Computed values

According to DFT-HSE06, Fr2MgZn3F12 (R-3m, rhombohedral) has a calculated bandgap E_g for a single spin orientation of 7.81 eV.